DFT results

Within DFT-PBEsol, Al3P2As (space group I-4m2) (+2% biaxial strain in the (001) plane) is found to have a computed lowest direct bandgap of 1.713 eV.
double perovskite NaLa2TaO6 ((010) in-plane biaxial strain of -0.8%) was studied in HSE12s+SOC, where its computed lowest direct bandgap equals 6.156 eV, its elastic strain energy equals 0.955 meV/atom and its avg. in-plane stress (+ = tension) equals -1.415 GPa.
Rb2PtS2 (space group Immm) was studied in DFT-HSE06, where its computed lowest direct bandgap equals 3.040 eV.
Within DD-RSH-CAM, Ca2TlInBr5Cl (space group P1) is found to have a computed lowest direct bandgap of 5.343 eV.
Within LMBJ, SrAl2C2 (space group P-3m1) ((0001) in-plane biaxial strain of +2.4%) is found to have a computed lowest direct bandgap of 2.085 eV.
PbGe4SeTe4 (space group I4/mmm) was studied in HISS, where its computed lowest direct bandgap equals 0.774 eV and its hole effective mass (harmonic mean over directions) equals 0.062 m_e.
HfHgS2 (space group P3m1) was studied in M06-2X, where its computed lowest direct bandgap equals 2.644 eV.
B4 MgSe ((10-10) in-plane biaxial strain of -3%) was studied in MN12-SX, where its computed lowest direct bandgap equals 3.716 eV. In experiments on unstrained MgSe (zincblende, F-43m), the band gap is 4.0 eV.
Within DD-r2SCANH, orthorhombic YAlO3 is found to have a computed lowest direct bandgap of 8.663 eV.
ZrSnTe4 (space group I-4) (using the TiSnTe4 cell parameters) was studied in DFT-HSE06, where its computed lowest direct bandgap equals 1.196 eV.
Within DFT-HSE06, CaAg2Se2 (space group P-3m1) is found to have a computed lowest direct bandgap of 1.488 eV and a hole effective mass (harmonic mean over directions) of 0.633 m_e.
Within RS-DDH, ordered Ba0.8Ca0.2Te (space group I4/mmm) is found to have a computed lowest direct bandgap of 2.583 eV.